We ran DFT-PBEsol on InGaAl4P6 [P3m1, no. 156] (-2% (0001) biaxial strain) and found that its total (electronic + ionic) dielectric constant is 11.2.
We ran N12 on CdSnO3 [Cmcm] (remark: doubtful) and found that its total (electronic + ionic) dielectric constant is 18.2.
When Ag2Au2SnPbO4 [C2] (+1% biaxial strain in the (001) plane) is calculated with DFT-PBEsol (remark: doubtful), the total (electronic + ionic) dielectric constant is 15.7.
When Ba2LaAsO6 [C2/m, no. 12] is calculated with DFT-PBEsol, the total (electronic + ionic) dielectric constant is 25.9.
When Ba4SSe3 [Cmmm] is calculated with DFT (r2SCAN), the total (electronic + ionic) dielectric constant is 12.7.
We ran DFT-PBEsol on Cd2Sc3InO8 [R-3m, no. 166] (-2.4% (0001) biaxial strain) and found that its total (electronic + ionic) dielectric constant is 14.1.
We ran DFT-PBEsol on Li3CuCl4 [I-42m, no. 121] and found that its total (electronic + ionic) dielectric constant is 4.9.
We ran DFT (r2SCAN) on LiCuInAlTe4 [I-4, no. 82] (+3% [110] uniaxial strain) and found that its total (electronic + ionic) dielectric constant is 10.0.